Computed values

Pd₃Ta₂Se₈ (Pbam, No. 55), V(Se) defect, site 4h at 0.07 0.38 0.5 by HSE06 (remark: further charges may be stable) => (1+/0) level relative to the valence band maximum 0.34 eV, (1+/0) level's depth below the conduction band minimum 0.89 eV
titanium monosulphide (P6̄m2, No. 187), S_Ti–Ti_S double antisite, charge: 0 by r²SCAN (remark: ends as another defect, in which an exchanged atom lies far from the site that it was given) => formation energy of a pair of neighbouring anti-site defects 10.72 eV
Sn₄Zn₂Ca₃ (C2/m, No. 12), (001) facet, terminated by Sn over Ca by r²SCAN => work function φ 4.19 eV
Hf₀.₇₃₃Ti₀.₂₆₇S₃ (P2₁/m, No. 11), disordered solid solution by HSE06 => calculated band gap including spin-orbit coupling 1.68 eV, calculated smallest valence-to-conduction band separation at the same k-point 1.72 eV, calculated band-gap bowing 0.33 eV
wurtzite zinc monoxide, V(Zn)–S(O) complex by HSE06 (remark: S_O–v_Zn can rearrange into a lower defect; shallow levels aren't counted) => minimum stable defect charge q -2 e
Mg₄P₆N₁₂S (I4̄3m, No. 217), Si(N) defect by r2SCAN with HSE06 band edges => (0/1-) level relative to the valence band maximum 4.07 eV, (0/1-) level's depth below the conduction band minimum 2.29 eV
Ca₈SrBa₄ (R3̄m, No. 166), (112̄0) facet, terminated by Ca8SrBa4 over Ca8SrBa4 by r²SCAN => work function φ 2.57 eV
cuprite-type disilver oxide, V(Ag) defect, in equilibrium with the phases into which the crystal would decompose by r2SCAN with HSE06 band edges (remark: further charges may be stable) => formation energy (charge -1, Fermi level at VBM) 1.62 eV
ordered ZnTe₀.₂Se₀.₈ (I4̄m2, No. 119), V(Te) defect by DD-RSH-CAM => (2+/0) level relative to the valence band maximum 1.32 eV, (2+/0) level's depth below the conduction band minimum 1.29 eV
Al₂BaSb₂O₇ (R32, No. 155), Al(Sb) defect, in the growth that favours it most by r2SCAN with HSE06 band edges (remark: further charges may be stable) => formation energy (charge 0, Fermi level at VBM) 1.63 eV, formation energy (charge -1, Fermi level at VBM) 5.79 eV, formation energy (charge -2, Fermi level at VBM) 9.91 eV
InCd₂AgSe₄ (I4̄2m, No. 121), Hᵢ defect, in the growth that favours it most by r2SCAN+rVV10 with HSE06 band edges => formation energy (charge +1, Fermi level at VBM) 0.62 eV, formation energy (charge 0, Fermi level at VBM) 1.80 eV, formation energy (charge -1, Fermi level at VBM) 3.29 eV
Ba2Ge2Te5 (Pna21), Sb on Te's site, site 4a at 0.06 0.68 0.95 by r2SCAN+rVV10 with HSE06 band edges => (0/1-) level relative to the valence band maximum 0.57 eV, (0/1-) level's depth below the conduction band minimum 0.78 eV
barium metatantalate (P3̄1m, No. 162), Dy(Ba) defect, in the growth that favours it most by r2SCAN with HSE06 band edges => defect formation energy at mid-gap 0.71 eV
ordered Cu₂Cd₀.₅Zn₀.₅SnS₄ (P4̄2m, No. 111), (001) facet, terminated by half a plane of Cu over 2 S and ZnSn and, on the other side, terminated by half a plane of Cu over 2 S and CdSn by r²SCAN => mean surface energy γ 0.37 J m⁻², mean direction-averaged surface stress (tensile positive) -0.1 N/m
InAgSbS₄ (Imma, No. 74), (103) facet, terminated by S (out of 3 S) over Sb by r²SCAN => work function φ 5.39 eV
boron thiophosphate (I222, No. 23), F(S) defect, in the growth that favours it most by r2SCAN+rVV10 with HSE06 band edges => defect formation energy at mid-gap 1.49 eV